Calculated properties

* hexagonal NiAg [P-6m2]: DFT-PBEsol density of states at the Fermi level 0.892 states/eV per atom, mean Fermi velocity 3.433 10⁵ m/s
* trigonal ReSSe [P-3m1], -1% biaxial strain in the (0001) plane: PBE+D3(BJ) volume 17.7 Å³ per atom
* trigonal ScGe2SbTe5 [P3m1]: DFT-HSE06 calculated smallest direct gap 0.614 eV
* monoclinic Ti8CN3 [P2/m], at 3 GPa: PET-OMat-S (machine-learned potential) volume 12.4 Å³ per atom
* orthorhombic Ba2TiPbO6 [Amm2], +3% biaxial strain in the (001) plane: HSEsol calculated band gap 1.23 eV
* rhombohedral ordered Cd0.4Zn0.6S [R3m]: DFT-PBE hole mass (harmonic mean over directions) 0.399 m_e
* NbW2S6, ultrathin sheet, -2.4% uniaxial strain along a shortest lattice vector: DFT (LDA) density of states within about 0.2 eV of the Fermi level 0.423 states/eV per atom, energy relative to the unstrained cell 8.078 meV/atom, uniaxial stress, positive in tension -3.463 N/m
* rhombohedral Li2VOsO6 [R3], on the lattice of Li2NbOsO6: DFT-PBEsol calculated band gap 0.00 eV
* orthorhombic MgBe2H6 [C222]: DFT-PBEsol formation energy -0.04 eV per atom
* hexagonal InS [P63/mmc], at 2 GPa: GW (G0W0@PBE) calculated band gap 1.55 eV [experiment: InS (β, orthorhombic, Pnnm) at ambient pressure: band gap 2.07 eV (indirect)]
* tetragonal CrMnSe2 [P4/mmm]: DFT-r2SCAN net magnetic moment 2.25 μB per atom
* ordered W0.5Mo0.5S2, ultrathin sheet: PET-OMat-S+D3(BJ) (machine-learned potential) (remark: without LO-TO splitting) highest zone-center phonon frequency 455 cm⁻¹
* hexagonal VTaNb2N4 [P-6m2], P-6m2 order with 9% unlike pairs: DFT-r2SCAN density of states within about 0.4 eV of the Fermi level 0.135 states/eV per atom, energy relative to the P3m1 order with 9% unlike pairs -0.022 meV/atom
* tetragonal SrMgS2 [P4/mmm]: MACE-MPA-0 (machine-learned potential) shear modulus (Hill average) 36.07 GPa, Young's modulus (Hill average) 89.16 GPa, elastic constant C11 104.8 GPa, elastic constant C12 32.44 GPa, elastic constant C13 28.80 GPa, elastic constant C33 117.1 GPa
* rhombohedral Sb2Se2Te [R3m], +2% biaxial strain in the (0001) plane: DFT-HSE06 (remark: doubtful: the step to a band edge, which was taken from another method's bands, may not hold here) calculated band gap 0.15 eV
* monoclinic ordered Hf0.75Zr0.25Se2 [P2/m], -0.75% biaxial strain in the (100) plane: HSE06@PBE (remark: doubtful: the step to a band edge, which was taken from another method's bands, may not hold here) calculated smallest direct gap 1.110 eV